Computed values

With DFT-r2SCAN, we obtain for YNi$_{3}$Al$_{9}$ in R32 a 400–700 nm absorption cross section per volume of a sphere in water in the small-particle limit of 8.8 μm²/μm³ and a 700–1350 nm absorption cross section per volume of a sphere in water in the small-particle limit of 4.1 μm²/μm³. With DFT-r2SCAN, we obtain for Ca8AsP5 in I-4 a 400–700 nm absorption cross section per volume of a sphere in water in the small-particle limit of 2.6 μm²/μm³ and a 700–1350 nm absorption cross section per volume of a sphere in water in the small-particle limit of 16 μm²/μm³. Calculations on BaAu$_{4}$Bi in F$\bar{4}$3m with DFT-r2SCAN yield a 400–700 nm absorption cross section per volume of a sphere in water in the small-particle limit of 16 μm²/μm³ and a 700–1350 nm absorption cross section per volume of a sphere in water in the small-particle limit of 3.9 μm²/μm³. Calculations on Fe3Co4Ir in P4/mmm with DFT-r2SCAN yield a 400–700 nm absorption cross section per volume of a sphere in water in the small-particle limit of 13 μm²/μm³ and a 700–1350 nm absorption cross section per volume of a sphere in water in the small-particle limit of 5.1 μm²/μm³. Calculations on WRu3 in Pmm2 with DFT-r2SCAN yield a 400–700 nm absorption cross section per volume of a sphere in water in the small-particle limit of 7.3 μm²/μm³ and a 700–1350 nm absorption cross section per volume of a sphere in water in the small-particle limit of 2.9 μm²/μm³. With r2SCAN+U, we obtain for Ba$_{4}$Ta$_{3}$VO$_{12}$ in Im$\bar{3}$m a 400–700 nm absorption cross section per volume of a sphere in water in the small-particle limit of 14 μm²/μm³ and a 700–1350 nm absorption cross section per volume of a sphere in water in the small-particle limit of 3.0 μm²/μm³. With DFT-r2SCAN, we obtain for Ba$_{2}$Au$_{3}$Al in Pmm2 a 400–700 nm absorption cross section per volume of a sphere in water in the small-particle limit of 30 μm²/μm³ and a 700–1350 nm absorption cross section per volume of a sphere in water in the small-particle limit of 9.4 μm²/μm³. Calculations on Sc$_{3}$InN$_{2}$ in P6$_{3}$/mmc with DFT-r2SCAN yield a 400–700 nm absorption cross section per volume of a sphere in water in the small-particle limit of 24 μm²/μm³ and a 700–1350 nm absorption cross section per volume of a sphere in water in the small-particle limit of 7.1 μm²/μm³. With DFT-r2SCAN, we obtain for ScMgPtCu in F$\bar{4}$3m a 400–700 nm absorption cross section per volume of a sphere in water in the small-particle limit of 29 μm²/μm³ and a 700–1350 nm absorption cross section per volume of a sphere in water in the small-particle limit of 3.8 μm²/μm³. With DFT-r2SCAN, we obtain for BaCu4Si2 in I4/mcm a 400–700 nm absorption cross section per volume of a sphere in water in the small-particle limit of 13 μm²/μm³ and a 700–1350 nm absorption cross section per volume of a sphere in water in the small-particle limit of 11 μm²/μm³. With DFT-r2SCAN, we obtain for MgFeRhPd in F-43m a 400–700 nm absorption cross section per volume of a sphere in water in the small-particle limit of 13 μm²/μm³ and a 700–1350 nm absorption cross section per volume of a sphere in water in the small-particle limit of 5.4 μm²/μm³. Calculations on RbCuCoSe3 in P21/m with DFT-r2SCAN yield a 400–700 nm absorption cross section per volume of a sphere in water in the small-particle limit of 19 μm²/μm³ and a 700–1350 nm absorption cross section per volume of a sphere in water in the small-particle limit of 4.7 μm²/μm³. With DFT-r2SCAN, we obtain for ScTiRuRh in P4mm a 400–700 nm absorption cross section per volume of a sphere in water in the small-particle limit of 11 μm²/μm³ and a 700–1350 nm absorption cross section per volume of a sphere in water in the small-particle limit of 4.6 μm²/μm³. Calculations on Fr$_{2}$TlF$_{4}$ in I4/mmm with DFT-r2SCAN yield a 400–700 nm absorption cross section per volume of a sphere in water in the small-particle limit of 0.38 μm²/μm³ and a 700–1350 nm absorption cross section per volume of a sphere in water in the small-particle limit of 20 μm²/μm³. With r2SCAN+rVV10, we obtain for In$_{2}$Ta$_{3}$Se$_{6}$ in P$\bar{6}$m2 a 400–700 nm absorption cross section per volume of a sphere in water in the small-particle limit of 9.7 μm²/μm³ and a 700–1350 nm absorption cross section per volume of a sphere in water in the small-particle limit of 6.2 μm²/μm³. With DFT-r2SCAN, we obtain for Cu$_{3}$AsS in P2$_{1}$/m a 400–700 nm absorption cross section per volume of a sphere in water in the small-particle limit of 34 μm²/μm³ and a 700–1350 nm absorption cross section per volume of a sphere in water in the small-particle limit of 7.5 μm²/μm³. With DFT-r2SCAN, we obtain for Ca$_{2}$IrZn$_{3}$Ge$_{4}$ in P$\bar{4}$m2 a 400–700 nm absorption cross section per volume of a sphere in water in the small-particle limit of 18 μm²/μm³ and a 700–1350 nm absorption cross section per volume of a sphere in water in the small-particle limit of 5.0 μm²/μm³. Calculations on Ir2GaAl in P4/mmm with DFT-r2SCAN yield a 400–700 nm absorption cross section per volume of a sphere in water in the small-particle limit of 14 μm²/μm³ and a 700–1350 nm absorption cross section per volume of a sphere in water in the small-particle limit of 6.3 μm²/μm³. With DFT-r2SCAN, we obtain for Sc$_{6}$CrSb$_{2}$ in P$\bar{6}$2m a 400–700 nm absorption cross section per volume of a sphere in water in the small-particle limit of 15 μm²/μm³ and a 700–1350 nm absorption cross section per volume of a sphere in water in the small-particle limit of 5.7 μm²/μm³. Calculations on Ba$_{2}$Sr$_{3}$Al$_{5}$Sn in P$\bar{6}$m2 with DFT-r2SCAN yield a 400–700 nm absorption cross section per volume of a sphere in water in the small-particle limit of 17 μm²/μm³ and a 700–1350 nm absorption cross section per volume of a sphere in water in the small-particle limit of 5.3 μm²/μm³. With r2SCAN+rVV10, we obtain for AuGa$_{2}$Te$_{4}$ in P$\bar{4}$2m a 400–700 nm absorption cross section per volume of a sphere in water in the small-particle limit of 7.1 μm²/μm³ and a 700–1350 nm absorption cross section per volume of a sphere in water in the small-particle limit of 9.4 μm²/μm³. Calculations on CrNiPd$_{2}$ in P4/mmm with DFT-r2SCAN yield a 400–700 nm absorption cross section per volume of a sphere in water in the small-particle limit of 19 μm²/μm³ and a 700–1350 nm absorption cross section per volume of a sphere in water in the small-particle limit of 4.2 μm²/μm³. Calculations on Mg$_{12}$InGa$_{3}$ in P4/mmm with DFT-r2SCAN yield a 400–700 nm absorption cross section per volume of a sphere in water in the small-particle limit of 7.7 μm²/μm³ and a 700–1350 nm absorption cross section per volume of a sphere in water in the small-particle limit of 2.1 μm²/μm³. Calculations on Nb$_{2}$WRh in P4/mmm with DFT-r2SCAN yield a 400–700 nm absorption cross section per volume of a sphere in water in the small-particle limit of 10 μm²/μm³ and a 700–1350 nm absorption cross section per volume of a sphere in water in the small-particle limit of 2.7 μm²/μm³.